r²SCAN run on CoCu(10-11) surface (space group R-3m, no. 166), slab thickness = 6.4 Å finished: work function Φ = 4.74 eV